Q: What does MACE-MPA-0 (machine-learned potential) give for FeZr₆Se₂ (P6̄2m, #189)?
A: The mean atomic volume is 19 Å³/atom.

Q: What does r2SCAN give for W2BC2 (Imm2)?
A: The density of states within about 0.4 eV of the Fermi energy is 0.405 states/eV per atom.

Q: What does HSE12 give for Ga₄LaMg (F4̄3m, #216)?
A: The density of states within about 0.4 eV of the Fermi energy is 0.575 states/eV per atom.

Q: What does PET-OMAD-S (machine-learned potential) give for NbMoB4 (P6/mmm) (1 + 1 superlattice)?
A: The stiffness matrix element C44 is 191.2 GPa, the Poisson's ratio ν_H in the Hill approximation is 0.230, the polycrystalline longitudinal elastic wave velocity v_l is 8.310 km s⁻¹, the speed of sound (shear waves, polycrystal) is 4.923 km s⁻¹ and the elastic-constant Debye temperature T_D is 785.1 K.